According to r2SCAN, the (11-20) surface of TiW2CN2 (P-6m2) (8.6 Å film) has an electron work function of 4.49 eV.

According to r2SCAN, the Sn(Al) defect (next to 2 Co and 6 Ru) in Al₂CoRu (No. 166) (6.25% Sn-doped) has a unit cell dimension a of 4.140 angstrom, a lattice parameter c of 20.31 angstrom, an average distance from the impurity site to the 8 nearest atoms of 2.596 angstrom and a relative change in mean atomic volume of 1.804 %.

At the HSE06@PBE level, AlGa₂PAs₂ (No. 119) shows a calculated smallest direct gap of 2.143 eV.

At the SevenNet-0 (machine-learned potential) level, Cd₃F₂BrCl₃ (No. 42) shows a K0 of 28 GPa.

At the r2SCAN level, the (112̄0) facet of Ga₅P₄As (No. 160) (d_slab = 5.8 Å) shows an IP of 5.52 eV.

At the r2SCAN+D3(BJ)-ATM level, the Vac(La)[0] defect (8-fold site) in La₂Cl₃I₃ (No. 38) (24-atom cell, chemical potentials of the pure elements) (remark: doubtful: it includes the strain energy of another functional's geometry) shows a formation energy of 9.06 eV.

At the MACE-MPA-0 (machine-learned potential) level, the Nᵢ[0] defect in Nb₂Li₁₆N₈O (No. 148) (27-atom cell, chemical potentials of the pure elements) shows a formation energy of 1.60 eV.

According to MACE-MPA-0 (machine-learned potential), the Vac(Ti)[0] defect (site 1 of 3) in Ti₃NbO₈ (No. 25) (24-atom cell, chemical potentials of the pure elements) has a formation energy of 9.45 eV.

At the r2SCAN level, a neutral La vacancy in LaIrSi3 (I4mm) (25-atom cell, from the pure elements) (remark: doubtful: it includes the strain energy of another functional's geometry) shows a formation energy of 4.64 eV.

According to r2SCAN, Ta2W3CN4 (P-6m2) has a mean density of states in a window of roughly ±0.4 eV centred on EF of 0.364 states/eV per atom.

At the PBE level, Ti₄Si₃Ge (No. 69) shows a mean density of states in a window of roughly ±0.4 eV centred on EF of 0.633 states/eV per atom.

At the PBEsol+D3(BJ) level, the (001) facet of GeSiO₄ (No. 14) (d_slab = 9.3 Å) (remark: doubtful: it includes the strain energy of another functional's geometry) shows a surface energy per unit area of 2.16 J m⁻².